Computed values

Task: estimate the PBEsol ΔSCF on r²SCAN+rVV10 geometries result for a Br atom (in Br3Ti; bonded to Ti; accepting an H bond from O) of the adsorbed product of the step O-H* + TiBr4 → O-TiBr3* + HBr on hydroxylated anatase TiO2(001) surface (4.7 terminal OH/nm²) (coverage 0.78 per nm²) (remark: its lab check passed, but had no case like this; the real surface's full reconstruction is left out; the product may have lower forms).
Answer: core-level Br 3d5/2 binding energy (from the vacuum level of the adsorbate-free surface, calibrated to one measured line) 74.60 eV